Computed values

* Si(110), with one H on each top Si atom, then modified (added H: 6.4 per nm²), recoil ejection of H from the surface, kick along the outward normal to the H atom, which has 1 H-Si bond to the surface and is outermost, 1.25 nm² cell at 0 K: r2SCAN+rVV10 on r2SCAN geometries (remark: the same calculation in r2SCAN missed its lab check on differences between elements' cohesive energies) frozen-atom removal energy (to take neutral H far away with every atom frozen) 3.83 eV
* amorphous Al₂O₃ bearing F, in a rearranged configuration, recoil ejection of AlF from the surface, whole-group outward normal kick of AlF (shared ligands counted), surface bonds 3 Al-O + 1 F-Al, Al depth 2.74 Å below the highest atom, 1.11 nm² cell at 0 K: HSE06 on r2SCAN geometries (remark: not checked against measurements; a learned potential made the glass) frozen-atom removal energy (to take neutral AlF far away with every atom frozen) 12.93 eV
* clean Cu(111) + 1.5 O/nm², recoil ejection of CuO from the surface, kick along the outward normal to the group CuO as a whole with ligands that it shared with its neighbours, which has 9 Cu-Cu and 2 O-Cu bonds to the surface and whose Cu lies 1.09 Å below the highest atom, 0.66 nm² cell at 0 K: RPBE on r2SCAN geometries (remark: the same calculation in r2SCAN missed its lab check on differences between elements' cohesive energies) frozen-atom removal energy (to take neutral CuO far away with every atom frozen) 4.75 eV
* initially bare Al(100), then modified (added Cl: 0.8 per nm²), recoil ejection of Cl from the surface, kick along the outward normal to the Cl atom, which has 2 Cl-Al bonds to the surface and is outermost, 1.27 nm² cell at 0 K: r2SCAN (remark: this method missed its lab check on differences between elements' cohesive energies) frozen-atom removal energy (to take neutral Cl far away with every atom frozen) 3.43 eV
* hydroxylated m-HfO₂ (1̄11) bearing 2.3 on-top OH/nm² and 2.3 bridge-bonded OH/nm², recoil ejection of O from the surface, O recoil perpendicular to and away from the surface, site 1.75 Å below the outermost atom, 3 O–Hf surface bonds, cell area 1.31 nm², 0 K: PBEsol on r2SCAN geometries (remark: not checked against measurements) frozen-atom removal energy (to take neutral O far away with every atom frozen) 9.96 eV
* H-modified TiN(100) (2.8 H nm⁻² added to the bare surface), recoil ejection of TiH from the surface, entire TiH fragment knocked perpendicularly away from the surface, initially held by 5 Ti–N bonds with its Ti atom 1.74 Å lower than the highest atom, lateral cell area 0.71 nm², 0 K: r2SCAN (remark: not checked against measurements) frozen-atom removal energy (to take neutral TiH far away with every atom frozen) 8.51 eV
* MoS₂ monolayer after addition of O at an areal density of 5.7 per square nanometre, recoil ejection of S from the surface, kick along the outward normal to the S atom, which has 2 S-Mo and 1 S-S bonds to the surface and lies 4.55 Å below the highest atom, 1.40 nm² cell at 0 K: PBEsol on r2SCAN geometries (remark: not checked against measurements) frozen-atom removal energy (to take neutral S far away with every atom frozen) 5.56 eV
* clean Mo(110) + 10.7 H/nm², recoil ejection of H from the surface, H knocked outward at 0° to the surface normal, no atom higher, 3 H-Mo bonds to the substrate, 0.84 nm² supercell at 0 K: PBEsol on r2SCAN geometries (remark: the same calculation in r2SCAN missed its lab check on differences between elements' cohesive energies) frozen-atom removal energy (to take neutral H far away with every atom frozen) 3.27 eV
* p(2×2)-reconstructed Ge(100) slab (initially adsorbate-free, tilted dimers) with HF added at an areal density of 0.8 nm⁻², recoil ejection of H from the surface, H knocked outward at 0° to the surface normal, starting 0.14 Å below the highest atom, 1 H-Ge bond to the substrate, 1.28 nm² supercell at 0 K: r2SCAN+rVV10 on r2SCAN geometries (remark: the same calculation in r2SCAN missed its lab check on differences between elements' cohesive energies) frozen-atom removal energy (to take neutral H far away with every atom frozen) 3.14 eV
* fluorinated wurtzite ZnO(0001), with 5.6 bridging F per nm², recoil ejection of ZnF from the surface, outward normal kick, whole ZnF moiety with shared ligands, anchored by 3 Zn-O, 1 Zn-F and 2 F-Zn bonds, Zn 1.10 Å below the highest atom, 1.08 nm² cell, 0 K: HSE06 on r2SCAN geometries (remark: not checked against measurements) frozen-atom removal energy (to take neutral ZnF far away with every atom frozen) 8.56 eV
* AlN(10-10), with one F on each top Al and one H on each top N, recoil ejection of N from the surface, kick along the outward normal to the N atom, which has 4 N-Al bonds to the surface and lies 2.47 Å below the highest atom, 0.93 nm² cell at 0 K: HSE06 on r2SCAN geometries (remark: not checked against measurements) frozen-atom removal energy (to take neutral N far away with every atom frozen) 11.60 eV
* clean Ru(0001) + 1.3 O/nm², recoil ejection of RuO from the surface, kick along the outward normal to the group RuO as a whole with ligands that it shared with its neighbours, which has 9 Ru-Ru and 2 O-Ru bonds to the surface and whose Ru lies 1.09 Å below the highest atom, 0.76 nm² cell at 0 K: PBEsol on r2SCAN geometries (remark: the same calculation in r2SCAN missed its lab check on differences between elements' cohesive energies) frozen-atom removal energy (to take neutral RuO far away with every atom frozen) 11.29 eV